| Formula | Symmetry | Theory | Result |
|---|---|---|---|
| Y3PtIn5 | P-62m | DFT-r2SCAN | mean Bader charge on yttrium atoms 1.61 e; mean Bader charge on platinum atoms -1.73 e; mean Bader charge on indium atoms -0.62 e |
| La2Ir2Zn | C2/c | DFT-r2SCAN | g(EF) 0.38 per eV per atom |
| ThCo9Si2 | I41/amd | DFT-r2SCAN | enthalpy of formation -0.23 eV per atom |
| BaPdAs | I4_1md | r2SCAN+rVV10 | magnitude of e²qQ/h at the As site 65.0 MHz; highest ν_NQR(As) 33.3 MHz |
| platinum monoboride | P-1 | DFT-r2SCAN | elastic constant C24 14.7 GPa; elastic constant C25 -34.8 GPa; elastic constant C26 83.5 GPa; elastic constant C34 30.8 GPa; elastic constant C35 -40.3 GPa; elastic constant C36 86.0 GPa |
| PdPt2Se4 | Fd-3m | DFT-r2SCAN | mean Bader charge on palladium atoms 0.07 e; mean Bader charge on platinum atoms 0.17 e; mean Bader charge on selenium atoms -0.10 e |
| K4ReN3 | C2/c | DFT-r2SCAN | average Bader volume per K atom 22.1 Å^3; average Bader volume per Re atom 24.8 Å^3; average Bader volume per N atom 22.5 Å^3 |
| Ce3CmV4O16 | C222 | DFT-HSE06 | magnitude of the largest Cm magnetic moment within an atomic sphere 6.49 Bohr magnetons; largest unsigned sphere-projected magnetic moment among cerium sites 0.94 Bohr magnetons |